DFT results

crystal	symmetry	method	V/N [Å³/atom]
cubic RbWO3	Pm-3m	PET-MAD-S 1.6 (machine-learned potential)	12.5
trigonal ZrSnS4	P-3m1	r2SCAN+rVV10	22.9
orthorhombic Mn3B2HfO8	Pmc21	PBE+U	11.3
monoclinic La4Y2O9	C2/m	LDA	14.9